First-principles data

## the gas-phase ligand exchange AlH(CH3)2 + Si(CH3)3(N(CH3)2) → Al(N(CH3)2)(CH3)2 + SiH(CH3)3
ωB97X-D3(BJ) results
bond length r(Al–H) (reactant 1, reacting bond): 1.59 Å
Mayer bond index for the Al-H bond that reacts in the first reactant: 0.94
Hirshfeld partial charge on the Al atom of the first reactant: 0.55 e
Si–N bond length (reacting bond, second reactant): 1.74 Å
BO_Mayer(Si–N) of the reacting bond in reactant 2: 1.07
Hirshfeld charge of the silicon atom in the second reactant: 0.41 e

## the transition state of the gas-phase ligand exchange GeH4 + AlI3 → GeH3I + AlHI2, singlet path
ωB97X-D3(BJ) results
length of the forming Al–H bond: 1.64 Å
Mayer bond order of the forming Al-H bond: 0.55